First-principles data

The recoil ejection of S from the surface of reconstructed, initially unterminated m-HfO2(001) with S substituting for O (0.9 per nm²) (single recoil event of 8.566 eV, outermost S knocked outward at 0° to the surface normal, 3 S-Hf bonds to the substrate, 1.06 nm² supercell at 0 K) was studied in r²SCAN molecular dynamics, where its sphere-integrated magnetic moment on the S after 93.75 fs equals 0.96 μ_B.